DFT results

| Compound | Space group | Case | Functional | Remark | Result |
|---|---|---|---|---|---|
| m-zirconia | - | Ti on the Zr site, N↑ − N↓ equivalent to 1 μB at q = -1 and 2 μB at q = -2 | HSE | from an extrapolated curve; such values missed their lab check | lattice relaxation energy in charge state -2, starting from the relaxed structure of charge state -1 0.71 eV; mean number of phonons emitted (Huang–Rhys factor) on relaxing in charge state -2 from the charge -1 geometry 12 |
| monoclinic hafnium oxide | - | Si–W defect pair (Si_Hf–W_Hf), overall spin moment 1 μB when the defect charge is -1, 2 μB when it is -2, metastable arrangement when it is -2 | HISS | may be a broken-symmetry spin state; such values missed their lab check | lattice relaxation energy in charge state -1, starting from the relaxed structure of charge state -2 1.33 eV; mean number of phonons emitted (Huang–Rhys factor) on relaxing in charge state -1 from the charge -2 geometry 24; ħΩ (charge -1, -1/-2 configuration coordinate) 50 meV; lattice relaxation energy in charge state -2, starting from the relaxed structure of charge state -1 1.16 eV; mean number of phonons emitted (Huang–Rhys factor) on relaxing in charge state -2 from the charge -1 geometry 23; ħΩ (charge -2, -1/-2 configuration coordinate) 46 meV |
| tetragonal strontium titanate | #140 | Cu on the Ti site, overall spin moment 1 μB when the defect charge is 0, 2 μB when it is -1, metastable arrangement when it is 0 | HISS | may be a broken-symmetry spin state; depends on the cell's size; may include a distortion of the host itself; from an extrapolated curve; such values missed their lab check | lattice relaxation energy in charge state -1, starting from the relaxed structure of charge state 0 1.31 eV; mean number of phonons emitted (Huang–Rhys factor) on relaxing in charge state -1 from the charge 0 geometry 31 |
| HZO | #7 | Sb on the Hf site, N↑ − N↓ equivalent to 1 μB at q = 0 and 0 μB at q = -1 | r²SCAN | one charge is never the lowest (negative U); such values missed their lab check | lattice relaxation energy in charge state 0, starting from the relaxed structure of charge state -1 1.03 eV; mean number of phonons emitted (Huang–Rhys factor) on relaxing in charge state 0 from the charge -1 geometry 22; ħΩ (charge 0, 0/-1 configuration coordinate) 41 meV; lattice relaxation energy in charge state -1, starting from the relaxed structure of charge state 0 1.08 eV; mean number of phonons emitted (Huang–Rhys factor) on relaxing in charge state -1 from the charge 0 geometry 23; ħΩ (charge -1, 0/-1 configuration coordinate) 39 meV |
| theta-alumina | - | Mg on the Al site, Al sublattice position coordinated by 6 O atoms, mean separation 1.93 Å, total spin magnetization 1 μB (charge state 0), 0 μB (charge state -1) | HISS | from an extrapolated curve; such values missed their lab check | lattice relaxation energy in charge state 0, starting from the relaxed structure of charge state -1 1.43 eV; mean number of phonons emitted (Huang–Rhys factor) on relaxing in charge state 0 from the charge -1 geometry 23 |
| silicon | - | Au–N defect pair (Au_Si–N_Si), N↑ − N↓ equivalent to 1 μB at q = +1 and 2 μB at q = 0 | HISS | the spin is unsure; such values missed their lab check | lattice relaxation energy in charge state +1, starting from the relaxed structure of charge state 0 0.14 eV; mean number of phonons emitted (Huang–Rhys factor) on relaxing in charge state +1 from the charge 0 geometry 7.1; ħΩ (charge +1, +1/0 configuration coordinate) 19 meV; lattice relaxation energy in charge state 0, starting from the relaxed structure of charge state +1 0.14 eV; mean number of phonons emitted (Huang–Rhys factor) on relaxing in charge state 0 from the charge +1 geometry 7.1; ħΩ (charge 0, +1/0 configuration coordinate) 19 meV |
| 4H-SiC | P63mc | interstitial C next to interstitial O, net spin 0 μB at charge 0 and 1 μB at charge -1, in a metastable form at charge 0 | HISS | such values missed their lab check | lattice relaxation energy in charge state 0, starting from the relaxed structure of charge state -1 0.54 eV; mean number of phonons emitted (Huang–Rhys factor) on relaxing in charge state 0 from the charge -1 geometry 6.7; ħΩ (charge 0, 0/-1 configuration coordinate) 75 meV; lattice relaxation energy in charge state -1, starting from the relaxed structure of charge state 0 0.56 eV; mean number of phonons emitted (Huang–Rhys factor) on relaxing in charge state -1 from the charge 0 geometry 6.7; ħΩ (charge -1, 0/-1 configuration coordinate) 80 meV |
| hexagonal lanthanum oxide | #164 | Ti on the La site, overall spin moment 1 μB when the defect charge is 0, 0 μB when it is -1, metastable arrangement when it is -1 | HISS | a lower electronic state was found; from an extrapolated curve; such values missed their lab check | lattice relaxation energy in charge state -1, starting from the relaxed structure of charge state 0 0.93 eV; mean number of phonons emitted (Huang–Rhys factor) on relaxing in charge state -1 from the charge 0 geometry 27 |
| magnesium oxide | - | Sc on the Mg site, N↑ − N↓ equivalent to 0 μB at q = +1 and 1 μB at q = 0 | HSE | from an extrapolated curve; such values missed their lab check | lattice relaxation energy in charge state 0, starting from the relaxed structure of charge state +1 1.28 eV; mean number of phonons emitted (Huang–Rhys factor) on relaxing in charge state 0 from the charge +1 geometry 16 |
| aluminum nitride | - | P on the N site, N↑ − N↓ equivalent to 1 μB at q = +3 and 0 μB at q = +2 | HISS | the same atoms are lower as another defect; such values missed their lab check | lattice relaxation energy in charge state +3, starting from the relaxed structure of charge state +2 0.89 eV; mean number of phonons emitted (Huang–Rhys factor) on relaxing in charge state +3 from the charge +2 geometry 15; ħΩ (charge +3, +3/+2 configuration coordinate) 54 meV; lattice relaxation energy in charge state +2, starting from the relaxed structure of charge state +3 0.98 eV; mean number of phonons emitted (Huang–Rhys factor) on relaxing in charge state +2 from the charge +3 geometry 15; ħΩ (charge +2, +3/+2 configuration coordinate) 58 meV |
| gallium arsenide | - | O–H defect pair (O_As–H_i), N↑ − N↓ equivalent to 0 μB at q = +2 and 1 μB at q = +1 | HSE | one charge is never the lowest (negative U); such values missed their lab check | lattice relaxation energy in charge state +2, starting from the relaxed structure of charge state +1 0.56 eV; lattice relaxation energy in charge state +1, starting from the relaxed structure of charge state +2 0.53 eV |
| h-boron nitride | - | Al on the B site, N↑ − N↓ equivalent to 1 μB at q = -1 and 0 μB at q = -2 | DD-r²SCAN | one charge is never the lowest (negative U); such values missed their lab check | lattice relaxation energy in charge state -1, starting from the relaxed structure of charge state -2 1.17 eV; mean number of phonons emitted (Huang–Rhys factor) on relaxing in charge state -1 from the charge -2 geometry 25; ħΩ (charge -1, -1/-2 configuration coordinate) 44 meV; lattice relaxation energy in charge state -2, starting from the relaxed structure of charge state -1 1.10 eV; mean number of phonons emitted (Huang–Rhys factor) on relaxing in charge state -2 from the charge -1 geometry 20; ħΩ (charge -2, -1/-2 configuration coordinate) 49 meV |
| alpha-quartz silica | - | vacancy–H defect pair (V_O–H_i), N↑ − N↓ equivalent to 0 μB at q = +3 and 1 μB at q = +2 | HSE | one charge is never the lowest (negative U); the pair isn't bound at some charges; an unsure charge correction; such values missed their lab check | lattice relaxation energy in charge state +3, starting from the relaxed structure of charge state +2 2.08 eV; mean number of phonons emitted (Huang–Rhys factor) on relaxing in charge state +3 from the charge +2 geometry 64; ħΩ (charge +3, +3/+2 configuration coordinate) 28 meV; lattice relaxation energy in charge state +2, starting from the relaxed structure of charge state +3 2.38 eV; mean number of phonons emitted (Huang–Rhys factor) on relaxing in charge state +2 from the charge +3 geometry 60; ħΩ (charge +2, +3/+2 configuration coordinate) 36 meV |
| rutile tin dioxide | - | Ca on the Sn site, N↑ − N↓ equivalent to 1 μB at q = -1 and 0 μB at q = -2 | HISS | such values missed their lab check | lattice relaxation energy in charge state -1, starting from the relaxed structure of charge state -2 1.34 eV; mean number of phonons emitted (Huang–Rhys factor) on relaxing in charge state -1 from the charge -2 geometry 41; ħΩ (charge -1, -1/-2 configuration coordinate) 28 meV; lattice relaxation energy in charge state -2, starting from the relaxed structure of charge state -1 1.43 eV; mean number of phonons emitted (Huang–Rhys factor) on relaxing in charge state -2 from the charge -1 geometry 39; ħΩ (charge -2, -1/-2 configuration coordinate) 32 meV |
| rutile germanium dioxide | #136 | Co on the Ge site, N↑ − N↓ equivalent to 1 μB at q = 0 and 0 μB at q = -1 | HISS | such values missed their lab check | lattice relaxation energy in charge state 0, starting from the relaxed structure of charge state -1 0.76 eV; mean number of phonons emitted (Huang–Rhys factor) on relaxing in charge state 0 from the charge -1 geometry 10; ħΩ (charge 0, 0/-1 configuration coordinate) 67 meV; lattice relaxation energy in charge state -1, starting from the relaxed structure of charge state 0 0.79 eV; mean number of phonons emitted (Huang–Rhys factor) on relaxing in charge state -1 from the charge 0 geometry 10; ħΩ (charge -1, 0/-1 configuration coordinate) 70 meV |
| beta-silicon nitride | - | Al–O defect pair (Al_Si–O_N), N sublattice position coordinated by 3 Si atoms, mean separation 1.73 Å, total spin magnetization 0 μB (charge state 0), 1 μB (charge state -1) | DD-r²SCAN | one charge is never the lowest (negative U); such values missed their lab check | lattice relaxation energy in charge state 0, starting from the relaxed structure of charge state -1 3.49 eV |
| monoclinic gallium oxide | - | Ca–vacancy defect pair (Ca_Ga–V_Ga), Ga sites with 4 O ligands, mean bond length 1.84 Å, and 4 O ligands, mean bond length 1.84 Å, net spin moment 4 μB when the charge is +2 and 3 μB when it is +1, metastable geometry at charge +1 | HSE | it has rearranged away from the named sites; one charge is never the lowest (negative U); the same atoms are lower as another defect; the spin is unsure; from an extrapolated curve; such values missed their lab check | lattice relaxation energy in charge state +2, starting from the relaxed structure of charge state +1 1.22 eV; mean number of phonons emitted (Huang–Rhys factor) on relaxing in charge state +2 from the charge +1 geometry 31 |
| gallium nitride | - | Sn–H defect pair (Sn_Ga–H_i), overall spin moment 1 μB when the defect charge is +1, 0 μB when it is 0, metastable arrangement when it is 0 | r²SCAN | one charge is never the lowest (negative U); such values missed their lab check | lattice relaxation energy in charge state +1, starting from the relaxed structure of charge state 0 0.74 eV; mean number of phonons emitted (Huang–Rhys factor) on relaxing in charge state +1 from the charge 0 geometry 19; ħΩ (charge +1, +1/0 configuration coordinate) 34 meV; lattice relaxation energy in charge state 0, starting from the relaxed structure of charge state +1 0.75 eV; mean number of phonons emitted (Huang–Rhys factor) on relaxing in charge state 0 from the charge +1 geometry 19; ħΩ (charge 0, +1/0 configuration coordinate) 36 meV |